Calculations on Ga6P5As (Cm) with PBEsol yield a harmonic mean of the directional hole effective masses of 0.188 m_0.